formula	system	theory	remark	result
neutral hydrolysis of the Si-N bond in the silicon oxynitride cluster model Si(OSiH3)3-NHSiH3 in water	extra explicit H2O: 3, medium: pure water, mechanism: associative	ωB97M-V/SMD//B3LYP-D4	this method missed its lab check	Gibbs energy of the reactant complex relative to the separated reactants (25 °C) 26.2 kJ/mol; Gibbs energy of the first transition state relative to the separated reactants (Si-O forms, 25 °C) 48.1 kJ/mol; Gibbs energy of the first intermediate relative to the separated reactants (adduct, 25 °C) 45.1 kJ/mol; Gibbs energy of the second transition state relative to the separated reactants (H transfer, 25 °C) 81.1 kJ/mol; Gibbs energy of the second intermediate relative to the separated reactants (adduct, 25 °C) 80.8 kJ/mol; Gibbs energy of the third intermediate relative to the separated reactants (adduct, 25 °C) 23.7 kJ/mol
Ge(GeH3)3–OH + HCl reaction in water (Ge–O cleavage, cluster model of Ge)	3 additional explicit water molecules, 1 M preassociated etchant, direct pathway without adduct formation	r2SCAN-D4/SMD//B3LYP-D4	this method missed its lab check	Gibbs energy of the reactant complex relative to the separated reactants (25 °C) 9.3 kJ/mol; Gibbs energy of the transition state relative to the separated reactants (Ge-Cl forms, Ge-O breaks and 2 H transfers, 25 °C) 28.0 kJ/mol; Gibbs energy of the product complex relative to the separated reactants (25 °C) -3.2 kJ/mol
Si–O bond scission in Si(CH3)3–OSiH3 (low-k SiCOH cluster model) by HF together with H3O⁺ in water	3 additional explicit water molecules, 1 M preassociated etchant, direct pathway without adduct formation	LC-ωPBE-D3(BJ)/SMD//B3LYP-D4	this method missed its lab check	Gibbs energy of the reactant complex relative to the separated reactants (25 °C) 23.2 kJ/mol; Gibbs energy of the transition state relative to the separated reactants (Si-F forms, Si-O breaks and 3 H transfers, 25 °C) 83.8 kJ/mol; Gibbs energy of the product complex relative to the separated reactants (25 °C) 14.2 kJ/mol
Ge–Si bond cleavage in Ge(GeH3)2(OH)-SiH3 (a cluster model of SiGe) by F⁻ in aqueous solution	with 3 extra water molecules treated explicitly, 1 mol L⁻¹ etchant, direct pathway involving no adduct	LC-ωPBE-D3(BJ)/SMD//B3LYP-D4	this method missed its lab check	Gibbs energy of the reactant complex relative to the separated reactants (25 °C) 29.0 kJ/mol; Gibbs energy of the intermediate relative to the separated reactants (with the bond broken and a new group on the center, 25 °C) 152.9 kJ/mol; Gibbs energy of the second transition state relative to the separated reactants (H transfer, 25 °C) 155.8 kJ/mol; Gibbs energy of the product complex relative to the separated reactants (25 °C) 49.8 kJ/mol
Si–O bond cleavage in SiH3–OSiH3 (HSQ cluster model) by H3PO4 in aqueous solution	with 3 extra water molecules treated explicitly, 1 mol L⁻¹ etchant, direct pathway involving no adduct	ωB97M-V/SMD//B3LYP-D4	this method missed its lab check	Gibbs energy of the reactant complex relative to the separated reactants (25 °C) 32.7 kJ/mol; Gibbs energy of the transition state relative to the separated reactants (Si-O forms, Si-O breaks and 3 H transfers, 25 °C) 62.3 kJ/mol; Gibbs energy of the product complex relative to the separated reactants (25 °C) 27.0 kJ/mol
aqueous cleavage of the Si-Cl bond of Si(SiH3)3-Cl (a cluster model of silicon after a halogen's etch) by HO2⁻ (keeping its O-O bond)	explicit solvation by 3 further H2O, 1 mol dm⁻³ etchant, by an associative mechanism	LC-ωPBE-D3(BJ)/SMD//B3LYP-D4	this method missed its lab check	Gibbs energy of the reactant complex relative to the separated reactants (25 °C) 40.5 kJ/mol; Gibbs energy of the intermediate relative to the separated reactants (adduct, 25 °C) 15.3 kJ/mol; Gibbs energy of the second transition state relative to the separated reactants (Si-Cl breaks and H transfer, 25 °C) 26.4 kJ/mol; Gibbs energy of the product complex relative to the separated reactants (25 °C) -49.5 kJ/mol
Ge-H scission by HF2⁻ (aq., GeH(SiH3)2-H cluster for SiGe)	with 3 extra water molecules treated explicitly, 1 mol L⁻¹ etchant, direct pathway involving no adduct	ωB97M-V/SMD//B3LYP-D4	this method missed its lab check	Gibbs energy of the reactant complex relative to the separated reactants (25 °C) 25.7 kJ/mol; Gibbs energy of the transition state relative to the separated reactants (2 Ge-F bonds form, Ge-H breaks and H transfer, 25 °C) 134.4 kJ/mol; Gibbs energy of the product complex relative to the separated reactants (25 °C) 21.9 kJ/mol
Si–Si oxidation in SiH2(OH)–SiH2F (Si cluster model) by CH3COOOH(aq)	3 more waters included explicitly, 1 mol dm⁻³ etchant, oxidation proceeds stepwise	ωB97M-V/SMD//B3LYP-D4	this method missed its lab check	Gibbs energy of the reactant complex relative to the separated reactants (25 °C) 12.5 kJ/mol; Gibbs energy of the intermediate relative to the separated reactants (with the bond whole, 25 °C) 32.4 kJ/mol; Gibbs energy of the second transition state relative to the separated reactants (Si-O forms, Si-Si breaks and O-O breaks, 25 °C) 64.2 kJ/mol; Gibbs energy of the product complex relative to the separated reactants (25 °C) -560.1 kJ/mol
aqueous cleavage of the Si-H bond of Si(NH2)3-H (a cluster model of hydrogen-rich nitride or polysilazane) by OH⁻	explicit solvation by 3 further H2O, 1 mol dm⁻³ etchant, by an associative mechanism	ωB97M-V/SMD//B3LYP-D4	this method missed its lab check	Gibbs energy of the reactant complex relative to the separated reactants (25 °C) 30.8 kJ/mol; Gibbs energy of the first transition state relative to the separated reactants (Si-O forms and H transfer, 25 °C) 63.8 kJ/mol; Gibbs energy of the first intermediate relative to the separated reactants (adduct, 25 °C) 29.3 kJ/mol; Gibbs energy of the second transition state relative to the separated reactants (Si-H breaks, 25 °C) 52.2 kJ/mol; Gibbs energy of the second intermediate relative to the separated reactants (with the bond broken and a new group on the center, 25 °C) 19.8 kJ/mol; Gibbs energy of the third transition state relative to the separated reactants (H transfer, 25 °C) 21.9 kJ/mol
aqueous oxidation of the Si-H bond of Si-H at a corner of a ten-atom cage cut from silicon and capped with H, as on a (111) face (a cluster model of silicon) by HO2⁻	3 more waters included explicitly, 1 mol dm⁻³ etchant, oxidation proceeds stepwise	LC-ωPBE-D3(BJ)/SMD//B3LYP-D4	this method missed its lab check	Gibbs energy of the reactant complex relative to the separated reactants (25 °C) 15.6 kJ/mol; Gibbs energy of the first transition state relative to the separated reactants (Si-O forms, 25 °C) 38.3 kJ/mol; Gibbs energy of the intermediate relative to the separated reactants (adduct, 25 °C) 32.2 kJ/mol; Gibbs energy of the second transition state relative to the separated reactants (H-O forms, Si-H breaks and O-O breaks, 25 °C) 114.4 kJ/mol; Gibbs energy of the product complex relative to the separated reactants (25 °C) -409.8 kJ/mol
cleavage of the Ti–O bond by aqueous H2PO4⁻ in the Ti(OH)3-OTi(OH)3 cluster model of TiO2	3 additional explicit H₂O, etchant at 1 mol L⁻¹, path starting with binding of the new group at the metal center	LC-ωPBE-D3(BJ)/SMD//B3LYP-D4	this method missed its lab check; includes the metal's uptake of water; the metal may hold too few waters; forms with a further bridge, which can be much lower, were left out	Gibbs energy of the reactant complex relative to the separated reactants (25 °C) -7.3 kJ/mol; Gibbs energy of the first transition state relative to the separated reactants (Ti-O forms, 25 °C) -2.3 kJ/mol; Gibbs energy of the first intermediate relative to the separated reactants (with the bond whole and a new group other than water on the metal, 25 °C) -29.1 kJ/mol; Gibbs energy of the second transition state relative to the separated reactants (Ti-O forms, 25 °C) -19.0 kJ/mol; Gibbs energy of the second intermediate relative to the separated reactants (with the bond whole and a new group other than water on the metal, 25 °C) -44.7 kJ/mol; Gibbs energy of the third transition state relative to the separated reactants (2 H transfers, 25 °C) 11.5 kJ/mol
aqueous In(OH)2(H2O)-PH2 + HBr reaction (In–P cleavage, InP cluster model)	reactants plus 3 explicit H2O, preformed etchant complex conc. 1 M, incoming group attaches to the metal first	PBE0-D3(BJ)/SMD//B3LYP-D4	this method missed its lab check; includes the metal's uptake of water; the metal may hold too few waters	Gibbs energy of the reactant complex relative to the separated reactants (25 °C) -51.1 kJ/mol; Gibbs energy of the first transition state relative to the separated reactants (In-Br forms, 25 °C) -35.7 kJ/mol; Gibbs energy of the intermediate relative to the separated reactants (with the bond whole and a new group other than water on the metal, 25 °C) -67.5 kJ/mol; Gibbs energy of the second transition state relative to the separated reactants (In-O forms, In-P breaks and H transfer, 25 °C) 62.9 kJ/mol; Gibbs energy of the product complex relative to the separated reactants (25 °C) -26.5 kJ/mol
cleavage of the Si–O bond by aqueous OH⁻ in the Si(OH)2F-OSi(OH)3 cluster model of SiO2	1 further explicit water, etchant at 1 mol/L, associative path	LC-ωPBE-D3(BJ)/SMD//B3LYP-D4	this method missed its lab check; with so few waters the separated reactants lie too high, so the etchant seems too reactive	Gibbs energy of the reactant complex relative to the separated reactants (25 °C) -59.2 kJ/mol; Gibbs energy of the first transition state relative to the separated reactants (Si-O forms and H transfer, 25 °C) -19.2 kJ/mol; Gibbs energy of the intermediate relative to the separated reactants (adduct, 25 °C) -58.6 kJ/mol; Gibbs energy of the second transition state relative to the separated reactants (Si-O breaks, 25 °C) -18.4 kJ/mol; Gibbs energy of the product complex relative to the separated reactants (25 °C) -43.9 kJ/mol
the aqueous cleavage of the Si-O bond of Si(OH)3-OSiH3 (a cluster model of SiO2) by OH⁻	4 further explicit waters, etchant at 1 mol/L, associative path	ωB97M-V/SMD//B3LYP-D4	this method missed its lab check	Gibbs energy of the reactant complex relative to the separated reactants (25 °C) -22.0 kJ/mol; Gibbs energy of the first transition state relative to the separated reactants (Si-O forms and H transfer, 25 °C) 39.2 kJ/mol; Gibbs energy of the intermediate relative to the separated reactants (adduct, 25 °C) 2.4 kJ/mol; Gibbs energy of the second transition state relative to the separated reactants (Si-O breaks, 25 °C) 25.1 kJ/mol; Gibbs energy of the product complex relative to the separated reactants (25 °C) -16.5 kJ/mol
GeH2(GeH3)–OH + HF reaction in water (Ge–O cleavage, cluster model of Ge)	explicit solvation by 3 further H2O, 1 mol dm⁻³ etchant, by an associative mechanism	r2SCAN-D4/SMD//B3LYP-D4	this method missed its lab check	Gibbs energy of the reactant complex relative to the separated reactants (25 °C) 12.8 kJ/mol; Gibbs energy of the first transition state relative to the separated reactants (Ge-F forms and 4 H transfers, 25 °C) 53.7 kJ/mol; Gibbs energy of the intermediate relative to the separated reactants (adduct, 25 °C) 11.3 kJ/mol; Gibbs energy of the product complex relative to the separated reactants (25 °C) 10.3 kJ/mol
the aqueous oxidation of the Si-H bond of SiH(SiH3)2-H (a cluster model of silicon) by H2O2 with HF	3 further explicit waters, etchant at 1 mol/L, its parts already together, one-step oxidation	ωB97M-V/SMD//B3LYP-D4	this method missed its lab check	Gibbs energy of the reactant complex relative to the separated reactants (25 °C) 28.5 kJ/mol; Gibbs energy of the product complex relative to the separated reactants (25 °C) -386.6 kJ/mol
the aqueous cleavage of the Ge-Si bond of Ge(SiH3)2(OH)-SiH3 (a cluster model of SiGe) by water	3 further explicit waters, in pure water, direct path with no adduct	ωB97M-V/SMD//B3LYP-D4	this method missed its lab check	Gibbs energy of the reactant complex relative to the separated reactants (25 °C) 12.7 kJ/mol; Gibbs energy of the transition state relative to the separated reactants (Ge-O forms, Ge-Si breaks and H transfer, 25 °C) 164.1 kJ/mol; Gibbs energy of the product complex relative to the separated reactants (25 °C) 1.4 kJ/mol
aqueous cleavage of the Si-N bond of Si(NH2)2F-NHSiH3 (a cluster model of silicon nitride) by acetic acid	explicit solvation by 3 further H2O, 1 mol dm⁻³ etchant, by an associative mechanism	ωB97M-V/C-PCM//B3LYP-D4	this method missed its lab check	Gibbs energy of the reactant complex relative to the separated reactants (25 °C) 34.4 kJ/mol; Gibbs energy of the first transition state relative to the separated reactants (Si-O forms, 25 °C) 44.4 kJ/mol; Gibbs energy of the first intermediate relative to the separated reactants (adduct, 25 °C) 16.2 kJ/mol; Gibbs energy of the second intermediate relative to the separated reactants (adduct, 25 °C) -17.0 kJ/mol; Gibbs energy of the third transition state relative to the separated reactants (2 H transfers, 25 °C) 0.9 kJ/mol; Gibbs energy of the third intermediate relative to the separated reactants (adduct, 25 °C) -21.2 kJ/mol
Si–N hydrolysis at Si(NH2)2-NH in cyclic Si(NH2)2NH(SiH2NH) (silicon nitride cluster model, aq, H3PO4-assisted)	explicit solvation by 3 further H2O, 1 mol dm⁻³ etchant, by an associative mechanism	ωB97M-V/C-PCM//B3LYP-D4	this method missed its lab check	Gibbs energy of the reactant complex relative to the separated reactants (25 °C) 20.8 kJ/mol; Gibbs energy of the first transition state relative to the separated reactants (Si-O forms, 25 °C) 24.1 kJ/mol; Gibbs energy of the first intermediate relative to the separated reactants (adduct, 25 °C) -27.8 kJ/mol; Gibbs energy of the second transition state relative to the separated reactants (2 H transfers, 25 °C) -15.1 kJ/mol; Gibbs energy of the second intermediate relative to the separated reactants (adduct, 25 °C) -72.7 kJ/mol; Gibbs energy of the third transition state relative to the separated reactants (2 H transfers, 25 °C) -30.4 kJ/mol
cleavage of the Si–O bond by aqueous NH2O⁻ in the Si(OSiH3)(OH)2-OSiH3 cluster model of SiO2	explicit solvation by 3 further H2O, 1 mol dm⁻³ etchant, by an associative mechanism	ωB97M-V/SMD//B3LYP-D4	this method missed its lab check	Gibbs energy of the reactant complex relative to the separated reactants (25 °C) -29.3 kJ/mol; Gibbs energy of the first transition state relative to the separated reactants (Si-O forms, 25 °C) 22.1 kJ/mol; Gibbs energy of the intermediate relative to the separated reactants (adduct, 25 °C) -7.5 kJ/mol; Gibbs energy of the second transition state relative to the separated reactants (Si-O breaks, 25 °C) 28.8 kJ/mol; Gibbs energy of the product complex relative to the separated reactants (25 °C) -10.6 kJ/mol
Si–Ge bond cleavage in SiH(GeH3)(OH)-GeH3 (a cluster model of SiGe) by F⁻ in aqueous solution	explicit solvation by 3 further H2O, 1 mol dm⁻³ etchant, by an associative mechanism	ωB97M-V/C-PCM//B3LYP-D4	this method missed its lab check	Gibbs energy of the reactant complex relative to the separated reactants (25 °C) 22.7 kJ/mol; Gibbs energy of the first transition state relative to the separated reactants (Si-F forms, 25 °C) 32.2 kJ/mol; Gibbs energy of the first intermediate relative to the separated reactants (adduct, 25 °C) 15.7 kJ/mol; Gibbs energy of the second transition state relative to the separated reactants (Si-Ge breaks, 25 °C) 23.4 kJ/mol; Gibbs energy of the second intermediate relative to the separated reactants (with the bond broken and a new group on the center, 25 °C) 18.5 kJ/mol; Gibbs energy of the third transition state relative to the separated reactants (H transfer, 25 °C) 27.1 kJ/mol
the aqueous cleavage of the Si-H bond of SiH(SiH3)2-H (a cluster model of silicon) by F⁻ with NH4⁺	3 further explicit waters, etchant at 1 mol/L, its parts already together, associative path	ωB97M-V/SMD//B3LYP-D4	this method missed its lab check	Gibbs energy of the reactant complex relative to the separated reactants (25 °C) 27.4 kJ/mol; Gibbs energy of the first transition state relative to the separated reactants (Si-F forms, 25 °C) 68.0 kJ/mol; Gibbs energy of the intermediate relative to the separated reactants (adduct, 25 °C) 59.9 kJ/mol; Gibbs energy of the second transition state relative to the separated reactants (Si-H breaks and H transfer, 25 °C) 100.5 kJ/mol; Gibbs energy of the product complex relative to the separated reactants (25 °C) -6.7 kJ/mol
aqueous cleavage of the Al-N bond of [Al(OH)3-NH2]⁻ (a cluster model of AlN in an alkali) by acid hydrolysis with H3O⁺	1 M etchant, +3 explicit H2O, hydrolytic cleavage	PBE0-D3(BJ)/SMD//B3LYP-D4	this method missed its lab check; includes the metal's uptake of water; the metal may hold too few waters	Gibbs energy of the reactant complex relative to the separated reactants (25 °C) -106.0 kJ/mol; Gibbs energy of the transition state relative to the separated reactants (Al-N breaks, 25 °C) -79.5 kJ/mol; Gibbs energy of the product complex relative to the separated reactants (25 °C) -126.6 kJ/mol
SiGe etching in water (cluster GeH2(SiH3)-SiH3, Ge-Si bond broken by 2 HF)	3 additional explicit water molecules, 1 M preassociated etchant, direct pathway without adduct formation	r2SCAN-D4/SMD//B3LYP-D4	this method missed its lab check	Gibbs energy of the reactant complex relative to the separated reactants (25 °C) 30.1 kJ/mol; Gibbs energy of the transition state relative to the separated reactants (Ge-F forms, Ge-Si breaks and 4 H transfers, 25 °C) 171.8 kJ/mol; Gibbs energy of the product complex relative to the separated reactants (25 °C) 31.3 kJ/mol